With GGA-PBE, we obtain for BiFeAsS [P4/nmm] a heat of formation of 0.10 eV/atom.
Calculations on Pb3CaCs4Br12 [Im-3m] with GGA-PBEsol yield a heat of formation of -1.58 eV/atom.
With PBE+U, we obtain for Ni2Sc2Sr4O9 [Fmmm] a heat of formation of -2.80 eV/atom.
With PET-OMAD-S (machine-learned potential), we obtain for Cs4Sb3Br3 [Cm] a heat of formation of -1.01 eV/atom.
Calculations on Sr3NbZr2O9 [P4/mmm] with GGA-PBEsol yield a heat of formation of -3.40 eV/atom.
With r2SCAN+rVV10, we obtain for IrAs [P63/mmc] (remark: doubtful: it includes the strain energy of another functional's geometry) a heat of formation of -0.16 eV/atom.
With GGA-PBEsol, we obtain for NaLaTi2O6 [Amm2] a heat of formation of -3.17 eV/atom.
With GGA-PBEsol, we obtain for Nb4MoN5 [Immm] a heat of formation of -1.03 eV/atom.
Calculations on Sr2MnP2O8 [C2/m] with PBE+U yield a heat of formation of -3.06 eV/atom.
Calculations on AuCuSnSb [P3m1] with PET-MAD-S 1.6 (machine-learned potential) yield a heat of formation of -0.04 eV/atom.
Calculations on ZnHgSSe [P3m1] with PET-MAD-S 1.6 (machine-learned potential) yield a heat of formation of -0.55 eV/atom.
Calculations on cesium zinc trifluoride [Pm-3m] with SCAN yield a heat of formation of -2.75 eV/atom.
With GGA-PBE, we obtain for RuNi [Pmm2] (remark: doubtful: it includes the strain energy of another functional's geometry) a heat of formation of 0.12 eV/atom.
With PET-OMAD-S (machine-learned potential), we obtain for TaHf7Si8 [Pmmm] a heat of formation of -0.50 eV/atom.
With PBE+D3(BJ), we obtain for In4TeSe2S [P3m1] a heat of formation of -0.43 eV/atom.
Calculations on NbZrSnS6 [P3m1] with GGA-PBE yield a heat of formation of -0.73 eV/atom.
With PET-MAD-S 1.6 (machine-learned potential), we obtain for V3TaSi3Ge [Pm] (remark: doubtful: it relaxed to a cell whose proportions differ from the given one's by over 8%) a heat of formation of -0.24 eV/atom.
With GGA-PBE, we obtain for a nanosheet of Nb2SnTe6 (remark: doubtful: it includes the strain energy of another functional's geometry) a heat of formation of -0.29 eV/atom.
With rev-vdW-DF2, we obtain for SnSiMoO6 [R3] a heat of formation of -2.02 eV/atom.
With GGA-PBE, we obtain for PtNbTe4 [P2/m] (remark: doubtful: it includes the strain energy of another functional's geometry) a heat of formation of -0.19 eV/atom.
Calculations on CuNiIr [P3m1] with r²SCAN (remark: doubtful: it includes the strain energy of another functional's geometry) yield a heat of formation of 0.07 eV/atom.
Calculations on MoBaS3 [P63/mmc] with PET-OMat-S (machine-learned potential) yield a heat of formation of -1.19 eV/atom.
Calculations on MoNbTi2S8 [P3m1] with optB88-vdW (remark: doubtful: it includes the strain energy of another functional's geometry) yield a heat of formation of -1.22 eV/atom.
With PET-OMat-S (machine-learned potential), we obtain for Ta6CN2 [P-31m] (P-31m order with 33% unlike pairs) a heat of formation of -0.84 eV/atom.